r2SCAN+rVV10 predicts that KAlMo2O8 (space group #164) has a magnetic moment of 0.00 μB per atom.
hybrid DFT (HSE06) gives HgB4O7 (space group Pmn21) a volume of 8.2 Å^3/atom.